{"compound": "pristine ruthenium (0001) substrate", "system": "surface Ru atom (bonded to 9 Ru, and to C and Si of the adsorbate; 0.1 Å above the adsorbate-free surface's top heavy atom) beside reacted SiMe3Cl (split into C3H9Si (on Ru) and Cl (on Ru)), surface concentration Γ = 0.99 nm⁻²", "method": "r²SCAN ΔSCF on r²SCAN+rVV10 geometries", "remark": "its lab check passed, but had no case like this; other products may be lower", "Ru 3d5/2 XPS peak position on a Fermi-referenced binding-energy scale calibrated with one measured line [eV]": 279.73, "XPS chemical shift of Ru 3d5/2 from the substrate component [eV]": -0.27, "initial-state term of ΔE_B(Ru 3d5/2) relative to the substrate line [eV]": -0.22, "final-state term of ΔE_B(Ru 3d5/2) relative to the substrate peak [eV]": -0.05}